- beta-Ga2O3 in C2/m, C on O's site next to Zr on Ga's site, charge -1, at a 6-fold site of Ga and a 4-fold site of O, C1 symmetry, local vibrational mode: the only one, mainly a stretch of Ga-C: RPBE at r²SCAN's lattice (remark: its lab check passed, but had no case like this) mode frequency (harmonic) 930 cm-1
- SiMe3(NHSiMe3) adsorbed on amorphous Al2O3 with 7.2 OH per nm², coverage 0.45 × 10¹⁴ cm⁻², molecular state: r²SCAN+rVV10 (remark: not checked against measurements; one small patch, and a learned potential made the glass; the surface is metastable, as it has a lower form) adsorption energy, negative when adsorption is favourable -1.08 eV
- monoclinic (P21/c) ZrO2 with Al on 6.25% of the cation sites, compensating vacancies on 1.56% of the O sites and uncompensated vacancies on 1.56% of the O sites, stress-free, one quasi-random Zr30Al2O62 cell: r²SCAN+rVV10 (remark: not checked against measurements) ⟨ε^S⟩, static relative permittivity 19.0, tr(ε∞)/3 4.96, lowest principal clamped static permittivity ε^S 15.8, intermediate principal clamped static permittivity ε^S 19.6, largest principal static dielectric constant at fixed strain 21.5
- clean AlN(11-20), reaction InCH3(g) → InCH3* (adsorption of a growth species), 1.07 nm² cell: r²SCAN+rVV10 (remark: not checked against measurements) adsorption energy (negative if bound) -2.44 eV